Calculated properties

| Compound | Space group | Method | Density [g/cc] | Decomposition energy ΔEd (compound minus competing phases) [meV atom⁻¹] | E_coh per atom [eV atom⁻¹] |
|---|---|---|---|---|---|
| Al₆C₆Ca₂Sr | No. 164 | DFT (r2SCAN) | 3.33 | 2 | 5.19 |